Simulation summary

crystal & case & method & remark & isotropic ¹¹⁵In hyperfine coupling a [MHz] & axial ¹¹⁵In hyperfine coupling b (A∥ = a + 2b) [MHz] \\
\hline
cubic indium oxide & Br-for-O substitution (Br$_{\mathrm{O}}$), charge +2, spin 1/2, about C1 symmetry, nucleus: In with 6 O at 2.13 to 2.28 Å, 2.28 Å from the atom with the most spin & DD-PBE0 on HSE06 geometries & the isotropic part lacks core polarization & -55.9 & -1.88 \\